| Compound | Symmetry | Functional | Elastic stiffness constant C44 [GPa] | ν_VRH | Longitudinal acoustic velocity (polycrystalline average) [km s⁻¹] | Transverse acoustic velocity vT in polycrystalline form [km s⁻¹] | ΘD (elastic) [K] |
|---|---|---|---|---|---|---|---|
| zinc titanium nitride | I-42d | MACE-MPA-0 (machine-learned potential) | 88.31 | 0.335 | 6.858 | 3.414 | 494.0 |